| crystal | space group | system | functional | remark | result |
|---|---|---|---|---|---|
| NH₃* → NH₂* + H* on Ru(10-15) precovered with 8.9 NH/nm² | - | periodic surface cell of 1.35 square nanometres | r2SCAN+rVV10//rev-vdW-DF2 | not checked against measurements | reaction energy (each species adsorbed separately) -0.34 eV |
| metathesis reaction Al(CH₃)₂Cl + SiH₂I₂ → Al(CH₃)ClI + SiH₂ICH₃ in the gas phase | - | - | ωB97M-V//ωB97X-D3(BJ) | not checked against measurements | activation enthalpy at 298 K (from separated reactants, singlet path) 81.8 kJ/mol |
| amorphous Ga-Zn oxide (Ga:Zn = 1:5) | - | O atom (bonded to 4 Zn at 1.93 to 1.97 Å), defect-free, quenched sample 7 | r2SCAN with semicore states | such values missed their lab check; a learned potential made the glass | quadrupole coupling C_Q of ¹⁷O 1.05 MHz |
| reaction CoCp2* → Co(cyclo[CCHCHCHCH])(Cp)* + H* on Co/Si-terminated CoSi(100) precovered with 1.9 (Cp) per nm² | - | periodic surface cell of 1.56 square nanometres | RPBE//rev-vdW-DF2 | - | activation barrier from the adsorbed reactant 0.50 eV; energy of the transition state less that on the clean surface, both relative to the gas 0.38 eV |
| GaN(10-10) with one OH on each top Ga and one H on each top N, after 1.0 OH per nm² are replaced by Br | - | reaction OH(surface) + HBr(g) → Br(surface) + H2O(g), in-plane supercell area: 0.99 nm2 | r2SCAN+rVV10 | not checked against measurements | mean reaction energy (from zero up to this coverage) -0.69 eV |
| cassiterite (SnO₂) | - | sulfur at the oxygen position, spin-polarized, total moment 0 μB at charge state +6 and 1 μB at charge state +5, not the lowest-energy structure but a metastable one at charge state +5 | HISS | it has rearranged away from the named sites; one charge is never the lowest (negative U); the same atoms are lower as another defect; an unsure charge correction; one vibration describes it poorly; such values missed their lab check | Huang Rhys factor (charge +6, from the geometry of charge +5) 51; effective phonon energy (charge +6, along the +6/+5 configuration coordinate) 61 meV; effective phonon energy (charge +5, along the +6/+5 configuration coordinate) 25 meV |
| tetragonal CuAl₂ | I4/mcm, #140 | Re impurity, Δμ_i ≤ 0 and vacancy E_f ≥ 0 as the only bounds on the rich limits, no limits from other compounds | PBEsol on r2SCAN geometries | the same calculation in r2SCAN missed its lab check | equilibrium activation energy of diffusion by Al vacancies, from its most stable site (Cu-rich) 2.59 eV; equilibrium activation energy of diffusion by Al vacancies, from its most stable site (Al-rich) 3.64 eV |
| amorphous In-Ga oxide (In:Ga = 1:1) | - | O atom (bonded to 1 In and 2 Ga; 3.75 Å from the defect) at an O vacancy (charge +2; the missing O was bonded to 3 In; nearest metals In at 2.7 Å, In at 2.7 Å, Ga at 2.8 Å, In at 2.9 Å and In at 3.2 Å) | HSE06 on r2SCAN geometries | such values missed their lab check; a learned potential made the glass | quadrupole coupling C_Q of ¹⁷O 6.33 MHz |